Computed values

compound, space group, case, method, remark, result, lab value
NbWS2TeSe, -, 2D sheet, r2SCAN, -, E_vac − EF 5.82 eV, -
rhombohedral EuSrAsI, No. 160, -, r2SCAN, doubtful: it includes the strain energy of another functional's geometry, formation energy per atom -1.74 eV/atom, -
orthorhombic HfSnO4, No. 30, "(010) surface plane, slab thickness = 4.9 Å", PBE, -, E_vac − E_VBM 7.62 eV, -
rhombohedral TiSiC2, No. 160, "neutral C antisite on the Ti site, 64 atoms per supercell, pure elements as reference", vdW-DF, doubtful: it includes the strain energy of another functional's geometry, E_f 3.29 eV, -
monoclinic In2Sc2Cd2O7N, No. 6, mid pair, r2SCAN, -, total spin moment per cell 2 Bohr magnetons; maximum site-projected spin moment 0.608 Bohr magnetons, -
monoclinic HfTiS4, No. 7, -, r2SCAN, -, direction-averaged hole mass mh (harmonic mean) 0.415 m₀, -
tetragonal Al2PSb, No. 115, "Te-on-Sb substitution, 1 out of 8", PBE, doubtful, substitution energy E_sub 0.21 eV, -
monoclinic Sn4S6TeSe, No. 8, -, r2SCAN, -, direction-averaged hole mass mh (harmonic mean) 0.782 m₀, -
alpha-quartz germanium dioxide, -, -, PW91, -, calculated largest spacing between adjacent energy levels near the Fermi level 3.449 eV; calculated HOMO-LUMO gap 3.449 eV, "band gap 6.6 eV (hexagonal, quartz type)"
W2Ag, P-3m1, "(11-20) surface, 11.6 Å film", PBE, -, DOS within ~0.2 eV of EF 0.837 states/eV per atom, -
orthorhombic ruthenium diboride, -, "(100) surface plane, slab thickness = 5.7 Å", PBE, -, E_vac − EF 5.08 eV, -
trigonal Sn2Si4C3Ge3, No. 156, -, SCAN, -, DOS within ~0.4 eV of EF 0.093 states/eV per atom, -